## Pt5ZnP (space group P4/mmm)
r2SCAN meta-GGA results
rms displacement of Pt along c at 298 K: 0.073 Å
root-mean-square displacement of platinum perpendicular to the c axis at 298 K: 0.074 Å
rms displacement of Zn along c at 298 K: 0.093 Å
root-mean-square displacement of zinc perpendicular to the c axis at 298 K: 0.093 Å
rms displacement of P along c at 298 K: 0.070 Å
root-mean-square displacement of phosphorus perpendicular to the c axis at 298 K: 0.070 Å

## LiAg3Ir2O6 (space group C2/m)
r2SCAN meta-GGA results
root-mean-square displacement of iridium atoms along a at 298 K: 0.081 Å
r.m.s. amplitude of vibration of iridium parallel to the b axis at 298 K: 0.084 Å
rms displacement of Ir along c at 298 K: 0.075 Å
root-mean-square displacement of oxygen atoms along a at 298 K: 0.105 Å
r.m.s. amplitude of vibration of oxygen parallel to the b axis at 298 K: 0.105 Å
rms displacement of O along c at 298 K: 0.091 Å

## Ba2LaRuO6 (space group R-3)
r2SCAN meta-GGA results
rms displacement of O along c at 298 K: 0.121 Å
root-mean-square displacement of oxygen perpendicular to the c axis at 298 K: 0.111 Å

## YPt2Si2 (space group P4/nmm)
r2SCAN meta-GGA results
rms displacement of Y along c at 298 K: 0.079 Å
root-mean-square displacement of yttrium perpendicular to the c axis at 298 K: 0.077 Å
rms displacement of Pt along c at 298 K: 0.078 Å
root-mean-square displacement of platinum perpendicular to the c axis at 298 K: 0.078 Å
rms displacement of Si along c at 298 K: 0.074 Å
root-mean-square displacement of silicon perpendicular to the c axis at 298 K: 0.080 Å

## CuInAl4Se8 (space group C2)
r2SCAN meta-GGA results
root-mean-square displacement of aluminum atoms along a at 298 K: 0.106 Å
r.m.s. amplitude of vibration of aluminum parallel to the b axis at 298 K: 0.100 Å
rms displacement of Al along c at 298 K: 0.103 Å
root-mean-square displacement of selenium atoms along a at 298 K: 0.106 Å
r.m.s. amplitude of vibration of selenium parallel to the b axis at 298 K: 0.105 Å
rms displacement of Se along c at 298 K: 0.103 Å

## CsRb2Au3Sb2 (space group R-3m)
r2SCAN+rVV10 results
rms displacement of Sb along c at 298 K: 0.132 Å
root-mean-square displacement of antimony perpendicular to the c axis at 298 K: 0.155 Å

## AgCuAl2S4 (space group I-42m)
r2SCAN meta-GGA results
rms displacement of S along c at 298 K: 0.096 Å
root-mean-square displacement of sulfur perpendicular to the c axis at 298 K: 0.098 Å

## Ba3Sb2O (space group Pbam)
r2SCAN+rVV10 results
root-mean-square displacement of barium atoms along a at 298 K: 0.114 Å
r.m.s. amplitude of vibration of barium parallel to the b axis at 298 K: 0.118 Å
rms displacement of Ba along c at 298 K: 0.105 Å
root-mean-square displacement of antimony atoms along a at 298 K: 0.113 Å
r.m.s. amplitude of vibration of antimony parallel to the b axis at 298 K: 0.111 Å
rms displacement of Sb along c at 298 K: 0.118 Å

## BaAlH5 (space group Pna21)
r2SCAN meta-GGA results
root-mean-square displacement of hydrogen atoms along a at 298 K: 0.168 Å
r.m.s. amplitude of vibration of hydrogen parallel to the b axis at 298 K: 0.171 Å
rms displacement of H along c at 298 K: 0.167 Å

## farringtonite Mg3(PO4)2 (space group P21/c)
r2SCAN meta-GGA results
root-mean-square displacement of magnesium atoms along a at 298 K: 0.079 Å
r.m.s. amplitude of vibration of magnesium parallel to the b axis at 298 K: 0.074 Å
rms displacement of Mg along c at 298 K: 0.082 Å
root-mean-square displacement of phosphorus atoms along a at 298 K: 0.064 Å
r.m.s. amplitude of vibration of phosphorus parallel to the b axis at 298 K: 0.067 Å
rms displacement of P along c at 298 K: 0.071 Å

## Cr(N2H5)2(SO4)2 (space group P-1)
r2SCAN+rVV10 results
root-mean-square displacement of chromium atoms along a at 298 K: 0.107 Å
r.m.s. amplitude of vibration of chromium parallel to the b axis at 298 K: 0.107 Å
rms displacement of Cr along c at 298 K: 0.105 Å
root-mean-square displacement of nitrogen atoms along a at 298 K: 0.111 Å
r.m.s. amplitude of vibration of nitrogen parallel to the b axis at 298 K: 0.118 Å
rms displacement of N along c at 298 K: 0.116 Å

## Sr4ZrN4 (space group P-1)
r2SCAN meta-GGA results
root-mean-square displacement of nitrogen atoms along a at 298 K: 0.099 Å
r.m.s. amplitude of vibration of nitrogen parallel to the b axis at 298 K: 0.101 Å
rms displacement of N along c at 298 K: 0.100 Å

## Ba5SrTe6 (space group C2/m)
r2SCAN+rVV10 results
root-mean-square displacement of barium atoms along a at 298 K: 0.115 Å
r.m.s. amplitude of vibration of barium parallel to the b axis at 298 K: 0.114 Å
rms displacement of Ba along c at 298 K: 0.114 Å
root-mean-square displacement of strontium atoms along a at 298 K: 0.119 Å
r.m.s. amplitude of vibration of strontium parallel to the b axis at 298 K: 0.118 Å
rms displacement of Sr along c at 298 K: 0.119 Å

## Sr2YFeO5 (space group Cmc21)
r2SCAN+U results
root-mean-square displacement of strontium atoms along a at 298 K: 0.075 Å
r.m.s. amplitude of vibration of strontium parallel to the b axis at 298 K: 0.080 Å
rms displacement of Sr along c at 298 K: 0.095 Å
root-mean-square displacement of yttrium atoms along a at 298 K: 0.061 Å
r.m.s. amplitude of vibration of yttrium parallel to the b axis at 298 K: 0.072 Å
rms displacement of Y along c at 298 K: 0.076 Å

## LaIn3S6 (space group P21/m)
r2SCAN meta-GGA results
root-mean-square displacement of sulfur atoms along a at 298 K: 0.098 Å
r.m.s. amplitude of vibration of sulfur parallel to the b axis at 298 K: 0.095 Å
rms displacement of S along c at 298 K: 0.102 Å

## MnTa2S6 (space group C2/m)
r2SCAN+rVV10 results
root-mean-square displacement of sulfur atoms along a at 298 K: 0.101 Å
r.m.s. amplitude of vibration of sulfur parallel to the b axis at 298 K: 0.085 Å
rms displacement of S along c at 298 K: 0.088 Å